We ran r2SCAN on InAg8 (I4/mmm) and found that its states at the Fermi level is 0.26 per eV per atom. When HoNi2B2 (C2/c) is calculated with r2SCAN, the states at the Fermi level is 0.44 per eV per atom. When BiPd3Sb (C2/m) is calculated with r2SCAN, the states at the Fermi level is 0.40 per eV per atom. We ran r2SCAN on Y3Fe8Ni (R-3m) and found that its states at the Fermi level is 0.54 per eV per atom. When RhCo2Hf3 (Cmmm) is calculated with r2SCAN, the states at the Fermi level is 0.48 per eV per atom. We ran r2SCAN on HfNb2Sb (Cmcm) and found that its states at the Fermi level is 0.53 per eV per atom. When Ti3PdAl2C (Fd-3m) is calculated with r2SCAN, the states at the Fermi level is 0.91 per eV per atom. We ran r2SCAN on Nb6C5 (P3112) and found that its states at the Fermi level is 0.32 per eV per atom. When Sr3Co2Ni4P6 (Immm) is calculated with r2SCAN, the states at the Fermi level is 0.60 per eV per atom. When ZnAg12Mg3 (P4/mmm) is calculated with r2SCAN, the states at the Fermi level is 0.25 per eV per atom. We ran r2SCAN on RuMn3Ta2 (P63/mmc) and found that its states at the Fermi level is 0.74 per eV per atom. We ran r2SCAN+rVV10 on TlSn2Cl6 (C2/m) and found that its states at the Fermi level is 0.14 per eV per atom. When NiCoLa4 (P21/m) is calculated with r2SCAN, the states at the Fermi level is 0.83 per eV per atom. When LiPdPt6 (Fm-3m) is calculated with r2SCAN, the states at the Fermi level is 1.05 per eV per atom. When Sn2In2Ba (I4/mmm) is calculated with r2SCAN, the states at the Fermi level is 0.44 per eV per atom. When Bi2Cr3O8 (P63mc) is calculated with r2SCAN+U, the states at the Fermi level is 0.21 per eV per atom.